Calculated properties

TiO₂(101) [P4₂/mnm]/Rh(111) interface by r2SCAN+rVV10 (remark: it rests on a soft mode; an idealized interface; this method failed its lab check) -> ion-relaxed inverse interfacial capacitance Ci⁻¹ -1.0 m²/F, relaxed-ion interfacial contribution to the equivalent oxide thickness -0.4 angstrom
GaN with a Si₀.₇Sc₀.₃O₁.₈₅ overlayer by r2SCAN with hybrid band edges (remark: a learned potential made the glass) -> valence band offset Ev(GaN) − Ev(Si₀.₇Sc₀.₃O₁.₈₅) 1.762 eV
Nb(100)/La₂SiO₅(100) interface by r2SCAN+rVV10 -> d_min (film–substrate) 2.10 angstrom, interfacial dipole 2.30 eV
Dy(101̄1)/Sr₂Sn(101) interface by r2SCAN+rVV10 (remark: this method failed a lab check: work of separation) -> interface separation energy 1.45 J m-2
crystalline V₃NbN₄ gate electrode on ZrO₂ by r2SCAN with HSE06 band edges (remark: a learned potential made the glass; doubtful) -> Schottky barrier to the valence band 4.148 eV
SrHfO₃(010)/Pt(100) interface by r2SCAN+rVV10 (remark: this method missed its lab check) -> clamped-ion relative permittivity of the film in the thickness direction 4.09
Fd-3m ZrW2(100) on Fm-3m MgSe(100) by r2SCAN+rVV10 with HSE06 band edges (remark: this method failed a lab check: a barrier's change between two metals on one substrate) -> Schottky barrier to the conduction band 0.37 eV, Schottky barrier to the valence band 2.17 eV
Bi replacing N at the interface between Al₀.₂₅Ga₀.₇₅N and the GaN(0001) substrate, 2.85·10¹⁴ at./cm² by r2SCAN -> energy of segregation to the interface from within GaN -0.02 eV, energy of segregation to the interface from within Al₀.₂₅Ga₀.₇₅N -0.45 eV, solute energy within Al₀.₂₅Ga₀.₇₅N referenced to that within GaN 0.43 eV
I-42d AgInS2(103) on I-42d AgAlS2(103) by HSE06 (remark: not checked against measurements) -> valence band offset Ev(AgInS₂) − Ev(AgAlS₂) 0.33 eV, conduction band offset Ec(AgInS₂) − Ec(AgAlS₂) -1.40 eV
TaPd₃ contact to Si(001) by r2SCAN -> interfacial energy -0.14 J m-2
NiBr₂(0001) on CdZnTe₂(112) [zincblende (110)] by r2SCAN+rVV10 with HSE06 band edges -> valence band offset Ev(NiBr₂) − Ev(CdZnTe₂) -1.78 eV, conduction band offset Ec(NiBr₂) − Ec(CdZnTe₂) -0.03 eV
film of Au(111) on La₂Hf₂O₇(110) by r2SCAN+rVV10 with HSE06 band edges (remark: this method failed a lab check: a barrier's change between two metals on one substrate) -> Schottky barrier to the conduction band 3.10 eV, Schottky barrier to the valence band 2.81 eV
CdCo on amorphous SiO2 by r2SCAN (remark: a learned potential made the glass) -> effective work function (EWF) 3.834 eV, work function Φ of the detached electrode 3.950 eV, unrelaxed work of separation 0.101 J m-2
SiC₂N₄(111) on Te₄O₉(0001) by r2SCAN+rVV10 with HSE06 band edges -> valence band offset Ev(SiC₂N₄) − Ev(Te₄O₉) 0.61 eV, conduction band offset Ec(SiC₂N₄) − Ec(Te₄O₉) 2.56 eV
LaLuO₃(100)/WC(101̄0) interface by r2SCAN+rVV10 (remark: an idealized interface; this method failed its lab check) -> ion-relaxed inverse interfacial capacitance Ci⁻¹ 0.6 m²/F, relaxed-ion interfacial contribution to the equivalent oxide thickness 0.2 angstrom
Cd(0001)/monolayer TiS₃ by r2SCAN+rVV10 -> unrelaxed work of separation W_sep 0.591 J m-2, interface distance d 3.092 angstrom, work function Φ of the contact 3.892 eV, vacuum-level shift ΔE_vac upon sheet adsorption 1.031 eV